Calculated properties

r²SCAN-D4/SMD//B3LYP-D4 with no outer waters and a literature proton hydration energy run on formation of [ZrBr(OH)3(H2O)2] and H2O from [Zr(OH)4(H2O)2], Br⁻ and H⁺ in aqueous solution (remark: not checked against measurements, and ωB97M-V/SMD's mean absolute error on binding constants is 8.1 log units) finished: logarithm of the equilibrium constant (log_10 K) at 25 °C = 7.7
r²SCAN-D4//ωB97X-D3(BJ) run on gas-phase dissociative electron attachment e⁻ + SiF2(OSiMe3) → SiF2⁻ + OSiMe3 (remark: not checked against measurements) finished: reaction threshold energy from thermochemistry at 0 K = 3.35 eV
transition-state theory on optB88-vdW//r²SCAN+rVV10 (no better than guessing on published processes) run on Cu2O(100) (native Cu oxide model, 5.6 bridging OH/nm²) vs. a-HfO2 (6.7 OH/nm²), initial uptake of tetrakis(dimethylamido)hafnium after the inhibitor butylphosphonic acid (100 Pa; a layer with a one-molecule gap in each cell wherever it stays), precursor at 10 Pa (remark: r2SCAN+rVV10 missed its lab check on sticking probabilities; first steps on ideal surfaces, not a film's selectivity; one patch of a glass that a learned potential made; the limits are for a further step that takes 1 s or no time; this approach missed its lab check on selectivity; uptake on HfO2 may be too high; uptake on oxidised Cu is rough) finished: lower-bound estimate of the decadic logarithm of the uptake-rate ratio of oxidised Cu to HfO2 at 350 °C = -21.3, log10(rox-Cu/r_HfO2) upper bound (350 °C) = -19.7
r²SCAN on r²SCAN+rVV10 geometries run on clean AlN(10-10), surface Al atom (bonded to 3 N, and to O of the adsorbate; level with the adsorbate-free surface's top heavy atom) beside intact adsorbed acetic acid, coverage 1.08 per nm² (remark: at best metastable, as a reacted form is lower) finished: Al Bader charge (ground state) = 2.42 e, QTAIM charge of Al in the presence of the core hole, including the hole's charge = 2.73 e
HISS run on N on O's site in amorphous InGaZnO4 (cooled at 3 K/ps), at an O site originally bonded to Ga at 1.85 Å, Zn at 1.97 Å, Zn at 2.14 Å, In at 2.21 Å (remark: a learned potential made the glass; not checked against measurements, and a related check on crystals missed; a single hole may be bound too weakly; one site in one model; includes a lasting rearrangement of the glass) finished: effective U parameter (correlation energy) = 0.41 eV
rev-vdW-DF2 run on an adlayer of CH2CHCHCH2 on Ir(111), 1.03 nm² cell (remark: a forced packing, past saturation) finished: integral adsorption energy per adsorbate at 4.8 nm⁻² (negative if bound) = -0.76 eV
a collision-limit estimate on ωB97M-V//PBE0-D3(BJ) run on gas-phase reaction TiF(OMe)3 → Ti(OMe)3 + F (remark: not checked against measurements) finished: log10 of the upper limit to the high-pressure-limit rate constant (s⁻¹) at 200 °C = -41.8, log10 of the upper limit to the high-pressure-limit rate constant (s⁻¹) at 300 °C = -31.2, log10 of the upper limit to the high-pressure-limit rate constant (s⁻¹) at 400 °C = -23.7
HSE06 on r²SCAN+rVV10 geometries run on AlN (wurtzite), Nd content 25% of cation sites, stress-free, one quasi-random Al36Nd12N48 cell, uniform polarization reversal through the layered hexagonal structure (remark: 4f levels left out) finished: calculated E_gap (at the transition state) = 2.36 eV
r²SCAN+rVV10//rev-vdW-DF2 run on NHN(a) → NH(a) + N(a) step on an ε-TaN(10-11) slab terminated by N (remark: not checked against measurements) finished: ΔrE for separately adsorbed species = -1.65 eV
ωB97M-V//ωB97X-D3(BJ) run on gas-phase dissociation i-C3F7CN⁻ (much stretched) → i-C3F7⁻ + CN, parent molecule: heptafluoroisobutyronitrile (remark: not checked against measurements) finished: 0 K dissociation energy = 3.57 eV
transition-state theory on optB88-vdW//r²SCAN+rVV10 run on amorphous Si3N4 with 4.3 NH2 and 4.3 NH per nm², reaction [C5H7O2]* + Ru(tmm)(CO)3 → [C5H7O2]Ru(tmm)(CO)2* + CO (Ru(tmm)(CO)3 = tricarbonyl(trimethylenemethane)ruthenium) at a full inhibitor layer of acetylacetone (enol) (bound by Hacac + NH2* → C5H7O2* + NH3; 3.4 per nm²), 1.16 nm² cell, gas at 10 Pa (remark: not checked against measurements; from a constrained structure, not a true saddle; its edge-sharing tetrahedra may be unusually reactive; one patch of a glass that a learned potential made; the slab has a lower form; with estimated vibrations) finished: activation energy for reaction out of the adsorbed state from the Arrhenius equation at 250 °C = 1.83 eV, log10(k/s⁻¹) from the adsorbed state at 250 °C = -4.2, common logarithm of the rate coefficient for the reverse process (per second) at 250 °C = 5.3, base-10 logarithm of the reactive sticking coefficient, 250 °C = -16.7
DFT (PBEsol) run on monoclinic zirconium dioxide, C_O-V_O associate, in the lowest form on its migration path (remark: not checked against measurements) finished: relaxation volume ΔV_rel of the 0 charge state = 6.0 Å^3
r²SCAN-D4//ωB97X-D3(BJ) run on cleavage of the BiH–H bond in gas-phase BiH2 (remark: not checked against measurements) finished: bond cleavage energy at 0 K = 2.12 eV
r2SCAN meta-GGA run on tetragonal titanium trialuminide (TiAl3) in I4/mmm, Ir_Ti, rich limits set by the pure elements or spontaneous vacancies, ignoring other compounds (remark: not checked against measurements) finished: solution energy of Ir under Ti-rich conditions, relative to bulk Ir = 0.13 eV, solution energy of Ir under Al-rich conditions, relative to bulk Ir = -1.61 eV
PBEsol ΔSCF on r²SCAN+rVV10 geometries run on adsorbate-free Mo(110), C atom (bonded to 2 H, N and C; one of 2 alike) of intact adsorbed SiMe3(NEt2), coverage 0.89 per nm² (remark: not checked against measurements) finished: core-level C 1s binding-energy shift (relative to C bonded to 2 H, N and C in gaseous SiMe3(NEt2), after adding the adsorbate-free surface's work function) = -0.49 eV
ωB97M-V//ωB97X-D3(BJ) run on gas-phase dissociative electron attachment e⁻ + Ir(Me-amd)(cod) → Ir(Me-amd)⁻ (rearranged) + cod, Me-amd: N,N'-dimethylacetamidinato, cod: 1,5-cyclooctadiene (remark: not checked against measurements; includes a large, rough spin-orbit shift) finished: reaction threshold energy from thermochemistry at 0 K = 4.06 eV
ωB97M-V//ωB97X-D3(BJ) run on gas-phase dissociation Ru(C4H6)(CO)3 → Ru(CO)3 + 1,3-C4H6, ligand: butadiene (remark: not checked against measurements) finished: bond cleavage energy at 0 K = 2.77 eV
RPBE at r²SCAN's lattice run on 4H-silicon carbide, Mg_Si-Mg_Si associate, 4H polytype, charge -1, C1 but nearly Cs symmetry, local vibrational mode: the highest of 3, mostly of atoms other than the defect's Mg, in a phonon gap (remark: its lab check passed, but had no case like this; the ground state's spin is unsure) finished: vibrational frequency in the harmonic approximation = 678 cm-1
HSE06 on r²SCAN geometries run on amorphous InGaZnO_x (In/Ga/Zn molar ratio 5/1/6), O atom (bonded to 2 In and 1 Zn at 1.89 to 2.03 Å), defect-free, quenched sample 3 (remark: such values missed their lab check; a learned potential made the glass) finished: ¹⁷O QCC (C_Q) = 5.68 MHz
r2SCAN meta-GGA run on amorphous In-Zn-O with In:Zn = 1:3, In atom (bonded to 6 O; 3.82 Å from the defect) at an O vacancy (charge +2; the missing O was bonded to 1 In and 4 Zn; nearest metals Zn at 2.0 Å, Zn at 2.0 Å, In at 2.3 Å, Zn at 2.8 Å and Zn at 2.9 Å) (remark: not checked against measurements; a learned potential made the glass; without the cell's charged background, about 0.2 eV higher per unit of positive charge; with the core hole its sign may differ) finished: initial-state In 1s core-level binding energy shift relative to the In average in the defect-free film = 0.16 eV, initial-state indium 1s core-electron binding energy minus that of the same atom without the defect = 0.38 eV
r²SCAN+rVV10 on rescaled r²SCAN geometries run on cubic aluminum (Al) in Fm-3m, one fluorine atom captured by a single vacancy, vacancies in equilibrium, under 1 bar of F2, if no compound forms (remark: not checked against measurements; beyond the dilute limit, so only a formal value) finished: common logarithm of the equilibrium F-to-host atom ratio in solid solution at 100 °C = 30.1, common logarithm of the equilibrium F-to-host atom ratio in solid solution at 400 °C = 15.3, common logarithm of the equilibrium F-to-host atom ratio in solid solution at 800 °C = 8.5
transition-state theory on optB88-vdW//r²SCAN+rVV10 run on clean cobalt (0001) surface, bis(cyclopentadienyl)cobalt adsorbed on a full inhibitor layer of (dimethylamino)trimethylsilane (bound by SiMe3(NMe2) → SiC5H14N* + ½ H2; 2.0 per nm²), less one molecule per cell,, 1.47 nm² cell (remark: not checked against measurements; with estimated vibrations) finished: Arrhenius activation energy of molecular desorption at 250 °C = 1.25 eV, lg(k_des/s⁻¹), molecular desorption, T = 150 °C = 1.6, lg(k_des/s⁻¹), molecular desorption, T = 250 °C = 4.5, lg(k_des/s⁻¹), molecular desorption, T = 350 °C = 6.4
scalar-relativistic r²SCAN run on isolated neutral Ge–Xe atom pair, lowest electronic state found, spin-unrestricted finished: twice the total spin projection (2S_z) at 1.5 Å = 2, twice the total spin projection (2S_z) at 1.6 Å = 2, twice the total spin projection (2S_z) at 1.8 Å = 2, twice the total spin projection (2S_z) at 2 Å = 2, twice the total spin projection (2S_z) at 2.2 Å = 2, twice the total spin projection (2S_z) at 2.4 Å = 2
r2SCAN meta-GGA run on CoSi in P213, free-standing 1.24 nm thick (110) film, 24 atomic layers, both faces Si-terminated and cut 0.58 Å above the next Co/Si layer, 300 K, current along [001] (remark: not checked against measurements; magnetic here, unlike the bulk, perhaps spuriously; functionals differ widely on its moments) finished: G_ball/W (ΔEF = -0.2 eV) = 3.47 G₀/nm, G_ball/W (ΔEF = -0.1 eV) = 3.01 G₀/nm, G_ball/W (ΔEF = +0.1 eV) = 2.47 G₀/nm, G_ball/W (ΔEF = +0.2 eV) = 3.82 G₀/nm